Simulation summary

According to PBE0-D3(BJ)/SMD//B3LYP-D4 with no outer waters, the aqueous conversion of [Ti(HPO4)(OH)3(H2O)2]⁻ (distorted octahedral, singlet, ligand bound by 1 phosphoryl O, protonated at phosphoryl O) to [Ti(HPO4)(OH)3(H2O)]⁻ (octahedral, singlet, ligand bound by 2 phosphoryl O, protonated at phosphoryl O) (balanced by liquid water; ligand, in any protonation state: phosphate) (remark: not checked against measurements) has a standard Gibbs energy change at 25 °C of -6.5 kJ/mol.